| Compound | Symmetry | System | Functional | Remark | Formation energy [eV] |
|---|---|---|---|---|---|
| ordered Hf₀.₇₅Zr₀.₂₅N | P4/mmm | point defect Vac_{N}× (next to 2 Hf and 4 Zr), 32-site supercell, all Δμ = 0 relative to the elemental phases | r2SCAN | - | 3.29 |
| AsP | - | point defect As_{P}× (site 3 of 3) in a sheet, in the phosphorus-rich limit, using a cell of 36 atoms | MACE-MPA-0 (machine-learned potential) | - | 0.04 |
| Mg₅ZnCdSe₇ | Imm2 | point defect Vac_{Se}× (site 2 of 7), 28-site supercell, all Δμ = 0 relative to the elemental phases | r2SCAN | - | 3.09 |
| eta-Hf₃N₂ | R3̄m | point defect Nᵢ×, in the nitrogen-rich limit, using a cell of 35 atoms | PET-OMat-S (machine-learned potential) | - | -3.47 |
| RuAl₂ | I4/mmm | point defect Al_{Ru}×, in the aluminum-rich limit, using a cell of 27 atoms | SevenNet-l3i5 (machine-learned potential) | - | 0.29 |
| Sn2Ge5Si | P3m1 | neutral Sn vacancy (next to 4 Ge), 32-atom cell, from the pure elements | PBEsol | - | 2.02 |
| PbSi₂C₃ | P6₃mc | point defect Vac_{Pb}×, 36-site supercell, all Δμ = 0 relative to the elemental phases | AM05 | doubtful: it includes the strain energy of another functional's geometry | -1.00 |
| WSiC₂ | P6₃mc | point defect Vac_{Si}×, 32-site supercell, all Δμ = 0 relative to the elemental phases | PBE | doubtful: it includes the strain energy of another functional's geometry | 3.67 |